Simulation summary

crystal, case, method, remark, result
bare Ru(0001) surface, "surface Ru atom (bonded to 9 Ru, and to 2 C and Ru of the adsorbate; 0.1 Å above the adsorbate-free surface's top heavy atom) beside intact adsorbed (2,4-dimethylpentadienyl)(ethylcyclopentadienyl)ruthenium, 0.99 nm⁻² coverage", PBEsol ΔSCF on r2SCAN+rVV10 geometries, "its lab check passed, but had no case like this; partly dissociated, with a bond stretched by over 18%", Ru 3d5/2 core-level binding energy relative to EF (calibrated against one experimental peak) 279.92 eV; Ru 3d5/2 chemical shift referenced to the substrate's own Ru 3d5/2 line -0.07 eV
pristine RuAl (110) facet, "surface Ru atom (bonded to 6 Al and 4 Ru, and to 3 C of the adsorbate; 0.1 Å above the adsorbate-free surface's top heavy atom) beside reacted hexafluorobutadiene (split into 3 × F (on Al and Ru) and C4F3 (on Al and Ru)), 1.00 nm⁻² coverage", RPBE ΔSCF on r2SCAN+rVV10 geometries, "its lab check passed, but had no case like this; its calibration, in a metal, may not carry over; other products may be lower", Ru 3d5/2 core-level binding energy relative to EF (calibrated against one experimental peak) 279.53 eV